vdW-DF3-opt2 predicts that SiSeS (P2₁/c, no. 14) has an E_form of -0.52 eV atom⁻¹.

r²SCAN+U+rVV10 gives BaCu4VO(PO4)4 (P4212) an E_form of -2.18 eV atom⁻¹.

r²SCAN gives ScRu2Si2 (I4/mmm) an E_form of -0.85 eV atom⁻¹.

r²SCAN gives Mn₈Al (Fmmm, no. 69) an E_form of -0.05 eV atom⁻¹.

r²SCAN predicts that Ba₂ZnSe₃ (Pnma, no. 62) has an E_form of -1.88 eV atom⁻¹.

r²SCAN predicts that Mg₆SiO₈ (Fm3̄m, no. 225) has an E_form of -2.98 eV atom⁻¹.

GGA-PBEsol gives PrCo₂In (Pmma, no. 51) an E_form of -0.19 eV atom⁻¹.

r²SCAN gives dibarium magnesium disilicate (P4̄2₁m, no. 113) an E_form of -3.22 eV atom⁻¹.

HSE06+D3 gives (SOF₃)(PF₆) (Pnma, no. 62) an E_form of -2.18 eV atom⁻¹.

r²SCAN+rVV10 predicts that Ba₂SnS₄ (P2₁/c, no. 14) has an E_form of -1.71 eV atom⁻¹.

r²SCAN+rVV10 predicts that CdAl₄Sb₄S (R3m, no. 160) has an E_form of -0.36 eV atom⁻¹.

r²SCAN gives Fe5Ge (P-3m1) an E_form of -0.05 eV atom⁻¹.

r²SCAN+U predicts that Ba₃Mo₂O₈ (C2, no. 5) has an E_form of -2.65 eV atom⁻¹.

r²SCAN gives ScCoSn (Pnma, no. 62) (nonmagnetic calculation) an E_form of -0.41 eV atom⁻¹.

r²SCAN gives AuInSe₂ (R3̄m, no. 166) an E_form of -0.42 eV atom⁻¹.

HSE predicts that orthorhombic gadolinium scandium oxide has an E_form of -3.64 eV atom⁻¹.

r²SCAN predicts that BaIn₂Ge₂ (P3̄m1, no. 164) has an E_form of -0.45 eV atom⁻¹.

r²SCAN gives Li₂SbF₅ (Cm, no. 8) an E_form of -2.81 eV atom⁻¹.

HSE predicts that tripotassium orthovanadate (Fmm2, no. 42) (nonmagnetic calculation) has an E_form of -2.18 eV atom⁻¹.

r²SCAN+rVV10 predicts that Th₃B₂C₃ (Cmmm, no. 65) has an E_form of -0.53 eV atom⁻¹.

r²SCAN gives Fe₃SnSi₂ (P6/mmm, no. 191) an E_form of -0.05 eV atom⁻¹.

r²SCAN predicts that C₆H₂N₂TeBr₂ (P2₁/c, no. 14) has an E_form of 0.22 eV atom⁻¹.

r²SCAN predicts that ScHf4TaGe4 (P4/m) has an E_form of -0.72 eV atom⁻¹.

r²SCAN gives YRhGe (Pnma, no. 62) an E_form of -1.05 eV atom⁻¹.

r²SCAN predicts that C15 LaRh2 (Fd-3m) has an E_form of -0.73 eV atom⁻¹.

r²SCAN+rVV10 gives Sr₂ZnN₂ (I4/mmm, no. 139) an E_form of -0.77 eV atom⁻¹.

r²SCAN+rVV10 gives Cd₄MnTe₅ (I4̄, no. 82) an E_form of -0.52 eV atom⁻¹.

r²SCAN gives gadolinium copper oxide (I4/mmm, no. 139) an E_form of -2.88 eV atom⁻¹.

r²SCAN+rVV10 gives RbErS₂ (R3̄m, no. 166) an E_form of -2.18 eV atom⁻¹.

r²SCAN gives delafossite silver aluminium oxide (R3̄m, no. 166) an E_form of -2.19 eV atom⁻¹.

r²SCAN predicts that MnCu₄In (P6₃mc, no. 186) has an E_form of -0.06 eV atom⁻¹.

r²SCAN predicts that Mn₇Fe (Im3̄m, no. 229) has an E_form of 0.05 eV atom⁻¹.